With RPBE on r2SCAN geometries, we obtain for a tin-for-rhodium substitution (SnRh) in AlRh (Pm3̄m) (chemical-potential range limited by precipitation of the pure elements or by vacancies forming spontaneously, without other compounds as competing phases) (remark: not checked against measurements; may not be converged with the cell's size) a solution energy of Sn under Rh-rich conditions, relative to bulk Sn of 4.47 eV and a solution energy of Sn under Al-rich conditions, relative to bulk Sn of 2.89 eV.